CCCHC(CF)O adsorbed on Al/Cu-terminated θ-CuAl2(101); rev-vdW-DF2; shortest bond from adsorbate C to surface Al: 1.98 Å; shortest bond from adsorbate C to surface Cu: 2.02 Å; shortest bond from adsorbate O to surface Al: 1.88 Å; longest C-C bond length within the adsorbate: 1.42 Å; C-H bond length within the adsorbate: 1.09 Å; C-O bond length within the adsorbate: 1.40 Å
adsorbed C2 on CoAl(110) (mixed Al/Co termination, I precoverage 3.3 nm⁻²), supercell area of 0.91 nm²; rev-vdW-DF2; shortest bond from adsorbate C to surface Al: 1.95 Å; shortest bond from adsorbate C to surface Co: 2.09 Å; C-C bond length within the adsorbate: 1.31 Å
CH₃CH(CH₃)NC(CH₂)NCH(CH₃)CH₃ adsorbate on Al/Cu-terminated η2-CuAl(001) slab (axes b < c < a); rev-vdW-DF2; shortest bond from adsorbate C to surface Al: 2.17 Å; shortest bond from adsorbate N to surface Al: 1.96 Å; shortest bond from adsorbate N to surface Cu: 2.22 Å; longest C-C bond length within the adsorbate: 1.53 Å; longest C-N bond length within the adsorbate: 1.51 Å